Computed values

Compound & Space group & Case & Functional & Remark & Result \\
\hline
ordered Al$_3$Te$_{3.5}$Se$_{0.5}$ & Pm & at 1.5 GPa & rev-vdW-DF2 & - & electronic DOS in a window of about ±0.4 eV centered on the Fermi energy 0.206 states/eV per atom \\
Hf5Ge3 & P63/mcm & at 8 GPa & GGA-PBEsol & - & electronic DOS in a window of about ±0.4 eV centered on the Fermi energy 0.462 states/eV per atom \\
C$_2$MoN$_4$RuTa$_4$ & Cm & - & HSE & - & electronic DOS in a window of about ±0.4 eV centered on the Fermi energy 0.262 states/eV per atom \\
Mo$_3$Se$_2$Te$_6$Ti & P3m1 & - & rev-vdW-DF2 & - & electronic DOS in a window of about ±0.4 eV centered on the Fermi energy 0.335 states/eV per atom \\
intermetallic HfFePd$_6$ & P4/mmm & - & r²SCAN & not the ground state; doubtful: the average over energy may be far from the value at the Fermi level itself, and can even change the other way & electronic DOS in a window of about ±0.4 eV centered on the Fermi energy 0.477 states/eV per atom \\
SeTe$_2$Ti$_3$ & C2/m & - & rev-vdW-DF2 & - & electronic DOS in a window of about ±0.4 eV centered on the Fermi energy 0.781 states/eV per atom \\
TiVSn2S8 & P-3m1 & -1.2% biaxial strain in the (0001) plane & HLE17 & - & electronic DOS in a window of about ±0.4 eV centered on the Fermi energy 0.236 states/eV per atom; spin polarization around the Fermi energy 72.95 %; highest spin moment of any atom 1.918 μB \\
silver chromium fluoride AgCrF$_5$ & Immm & no spin & OFR2 & doubtful: the average over energy may be far from the value at the Fermi level itself, and can even change the other way & electronic DOS in a window of about ±0.4 eV centered on the Fermi energy 1.048 states/eV per atom \\
Nb4Ga2BC & P312 & - & r²SCAN & - & electronic DOS in a window of about ±0.4 eV centered on the Fermi energy 0.358 states/eV per atom; total energy with respect to the P$\bar{3}$1m-ordered phase -0.327 meV atom⁻¹ \\
intermetallic CoIn$_3$ & P4$_2$/mnm & +1.5% uniaxial strain along [110] & GGA-PBEsol & doubtful: the average over energy may be far from the value at the Fermi level itself, and can even change the other way & electronic DOS in a window of about ±0.4 eV centered on the Fermi energy 0.437 states/eV per atom \\
AsPtSbSr & Pm & - & r²SCAN-L & - & electronic DOS in a window of about ±0.4 eV centered on the Fermi energy 0.354 states/eV per atom \\
tantalum hafnium nitride TaHf$_7$N$_4$ & P3m1 & - & rev-vdW-DF2 & - & electronic DOS in a window of about ±0.4 eV centered on the Fermi energy 0.540 states/eV per atom \\